DFT results

- ordered HfAs0.5P0.5 (P63/mmc, No. 194), (11-20) slab, thickness t = 5.5 Å: r2SCAN WF 4.0 eV
- MgScAu2Si2 (P-6m2), (11-20) surface, 8.4 Å film: HSE06 WF 4.3 eV
- Ru2CoAl3 (P4/nmm, No. 129), (100) slab, thickness t = 10.4 Å: HSE06 WF 4.8 eV
- Pt4PdZn5 (P4/mmm, No. 123), (110) slab, thickness t = 6.0 Å: r2SCAN WF 4.8 eV
- ScTi2PtN (I4/mcm, No. 140), (100) slab, thickness t = 11.4 Å: HISS WF 3.1 eV
- HfNbPd (P4/nmm, No. 129), (100) slab, thickness t = 8.5 Å: LDA WF 4.0 eV
- MoPt2SiGe2 (Pmc21, No. 26), (110) slab, thickness t = 9.9 Å: PBEsol WF 4.8 eV
- TaSn2S4Se2 (Cm, No. 8), two-dimensional crystal, 1-layer-thick film: r2SCAN+D3(BJ) WF 5.5 eV
- Sc6RuGa2 (P-62m, No. 189), (10-10) slab, thickness t = 19.8 Å: PBEsol WF 3.4 eV
- Hf4C2AsSe (P-6m2, No. 187), (11-20) slab, thickness t = 6.8 Å: PBEsol WF 3.9 eV
- TiNbWAl (F-43m, No. 216), (110) slab, thickness t = 4.5 Å: HSE06 WF 4.1 eV
- SrCaAuAg (F-43m, No. 216), (110) slab, thickness t = 7.9 Å: HSE06 WF 2.6 eV
- Cu8Se (I4/mmm, No. 139), (100) slab, thickness t = 11.7 Å: r2SCAN (remark: doubtful: the cells may differ in a second way, such as a distortion that only some of them made, so their differences needn't come from the stated change) WF 4.9 eV
- Ta4GaAlC2 (P-6m2, No. 187), (11-20) slab, thickness t = 4.6 Å: r2SCAN WF 3.8 eV
- Pd3Zn2Al2 (R-3m, No. 166), (10-11) slab, thickness t = 10.8 Å: mTASK WF 3.6 eV
- Sc3Au2Cu (P4/mmm), (101) surface, 6.3 Å film: PBEsol WF 3.5 eV
- RhCo4 (I4/mmm, No. 139), (101) slab, thickness t = 10.1 Å: r2SCAN WF 4.5 eV
- IrIn3 (Pnma, No. 62), (110) slab, thickness t = 13.9 Å: HSE06 WF 4.2 eV
- HfSHBr, Ta-on-Hf substitution (Ta_Hf) in a sheet, substituted fraction x = 1/9: LDA (remark: doubtful) WF 4.9 eV
- CaF2-type NiSi2, (311) slab, thickness t = 9.8 Å: r2SCAN+rVV10 WF 5.1 eV; vs observed: NiSi2 (Fm-3m): work function = 5.03 eV
- Ag5Sn, slab model of the (010) surface, ~9 Å slab cut parallel to {110} of the cubic parent structure, with Cu occupying the outermost Ag sites: HISS (remark: doubtful) WF 4.2 eV
- Heusler MgPd2Sb, (110) slab, thickness t = 4.6 Å: LDA WF 4.4 eV
- WGeAs (C2/m, No. 12), (010) slab, thickness t = 6.5 Å: r2SCAN WF 4.9 eV
- La2SeSTe4, neutral La-site vacancy (V_La) (next to 4 S, 1 Se and 4 Te) in a sheet, 32-site supercell: r2SCAN+SOC (remark: doubtful) WF 5.3 eV